DFT results

When an O atom (bonded to 1 In, 2 Ga and 1 Zn at 1.86 to 2.41 Å) in low-density amorphous structure of InGaZnO4 at 4.75 grams per cubic centimetre (defect-free, quenched sample 6) is calculated with LAK on r2SCAN geometries (remark: such values missed their lab check; a learned potential made the glass), the C_Q (e²qQ/h) of ¹⁷O is 2.65 MHz.